Computed values

Q: What does PBE+D3 give for a N substitutional in a sheet of C (carbon) (on 1 of 32 sublattice sites) (remark: doubtful)?
A: The workfunction is 3.54 eV.

Q: What does PBEsol give for a (0001)-cut slab of Y (yttrium) (ca. 11 Å thick, outermost yttrium exchanged for lanthanum)?
A: The workfunction is 3.20 eV.

Q: What does PBE give for the (112̄0) facet of Si₃C (R3m, No. 160) (5.1 Å slab)?
A: The workfunction is 5.02 eV.

Q: What does vdW-DF-cx give for the (001) surface of GaSb (Pa-3) (11.3 Å film)?
A: The workfunction is 4.43 eV.
When GaSb (zincblende, F-43m) is measured, the work function is 4.76 eV.

Q: What does PBE give for a (010)-cut slab of ordered Hf₀.₅Ti₀.₅Si (~10 Å thick, indexed on the ordered crystal's axes, outermost Hf replaced by Zr)?
A: The workfunction is 3.73 eV.

Q: What does LDA give for the (11-20) surface of L11 PtCu (R-3m) (9.6 Å film)?
A: The workfunction is 5.13 eV.

Task: estimate the RPBE result for a nanosheet of HfSTe.
Answer: workfunction 4.82 eV

Q: What does LDA give for the (100) facet of ordered Si₁.₅Ge₀.₅C (I4̄m2, No. 119) (8.2 Å slab)?
A: The workfunction is 4.64 eV.

Q: What does PBE give for a (100)-cut slab of PdNi₅ (film thickness ~8 Å, {110}-oriented with respect to the parent cubic axes, Mn in place of the outermost Ni)?
A: The workfunction is 3.28 eV.

Task: estimate the revTPSS result for the (001) surface of SrSi2 (P4332) (8.1 Å film).
Answer: workfunction 3.56 eV

Task: estimate the PBE+D3(BJ)+SOC result for a (0001)-cut slab of Bi (bismuth) (thickness ≈ 8 Å) (remark: doubtful).
Answer: workfunction 3.90 eV

Q: What does PBEsol give for the (100) surface of W2Mo (Cmmm) (9.0 Å film)?
A: The workfunction is 4.85 eV.